Calculated properties

r2SCAN run on ordered SrGa₂.₅Al₁.₅ (P-4m2) finished: mean Bader charge (Sr) = 1.36 e, mean Bader charge (Ga) = -0.67 e, mean Bader charge (Al) = 0.22 e
r2SCAN run on Rh₂AuGe₄ (R-3m) finished: states at the Fermi level per eV per atom of its element (Rh 4d) = 0.46, states at the Fermi level per eV per atom of its element (Au 5d) = 0.12, states at the Fermi level per eV per atom of its element (Ge 4s) = 0.090, states at the Fermi level per eV per atom of its element (Ge 4p) = 0.32
r2SCAN+rVV10 run on BiAs2S4 (P1) finished: mean Bader charge (Bi) = 1.35 e, mean Bader charge (As) = 0.75 e, mean Bader charge (S) = -0.71 e
r2SCAN run on Nb₄InB₂S (P-6m2) finished: permittivity at 633 nm (ε1) = 7.2, permittivity at 633 nm (ε2) = 19